First-principles data

r²SCAN with spin-orbit coupling, ΔSCF predicts that calcium monoaluminate [P2₁/m, #11] has a Stokes shift of Bi³⁺ of 0.77 eV.